According to rev-vdW-DF2//r2SCAN+rVV10, H2S on a β-Si3N4(0001) substrate with NH2 and NH areal densities of 6.0 and 6.0 nm⁻², respectively (molecular adsorption, coverage 0.67 nm⁻²) (remark: not checked against measurements) has an E_slab+ads − E_slab − E_ads,free of -0.28 eV. According to r2SCAN+rVV10, EtOH adsorbed on W(110), with half a layer of O in threefold hollows (2×1) (molecular adsorption, coverage 0.88 nm⁻²) (remark: not checked against measurements) has an E_slab+ads − E_slab − E_ads,free of -1.03 eV. At the ωB97M-V//r2SCAN+rVV10 level, the H2/amorphous SiO2 adsorption system, dried surface with strained, exposed silicon and 1.4 free OH per nm² (molecular adsorption, coverage 0.69 nm⁻²) (remark: the same calculation in r2SCAN+rVV10 missed its lab check; one small patch, and a learned potential made the glass; the surface is metastable, as it has a lower form) shows an E_slab+ads − E_slab − E_ads,free of -0.12 eV. At the RPBE//rev-vdW-DF2 level, CH3Br adsorbate on TaSi2(10-12), Si-terminated (remark: the same calculation in rev-vdW-DF2 missed its lab check) shows a chemisorption or physisorption energy (negative if bound) of 0.13 eV and an energy of formation from CH4(g), HBr(g) and H2(g) of 0.97 eV. According to HSE06-D3//r2SCAN+rVV10, acetylacetone (enol) adsorbed on hydroxylated monoclinic HfO2(-111), with 2.3 terminal OH, 2.3 bridging OH and 2.3 H2O per nm² (molecular adsorption, coverage 0.76 nm⁻²) (remark: not checked against measurements; at best metastable, as a reacted form is lower in r2SCAN+rVV10) has an E_slab+ads − E_slab − E_ads,free of -1.23 eV. According to vdW-DF2, WCl6 adsorbed on bare Ir(111) (coverage 0.98 per nm², intact) (remark: the same calculation in r2SCAN+rVV10 missed its lab check; at best metastable, as a reacted form is lower in r2SCAN+rVV10) has an E_slab+ads − E_slab − E_ads,free of -1.49 eV. According to RPBE-D3//r2SCAN+rVV10, AlCl3 adsorbed on hydroxylated rutile SnO2(110), with 4.7 terminal OH and 4.7 bridging OH per nm² (molecular adsorption, coverage 0.78 nm⁻²) (remark: not checked against measurements; depends on the slab's thickness; counts from the monomer, though the vapour can be largely dimers; a bond of the surface opens) has an E_slab+ads − E_slab − E_ads,free of -1.77 eV. According to RPBE-D3//r2SCAN+rVV10, CH4 on bare h-La2O3(0001) (molecular adsorption, coverage 0.83 nm⁻²) has an E_slab+ads − E_slab − E_ads,free of -0.18 eV.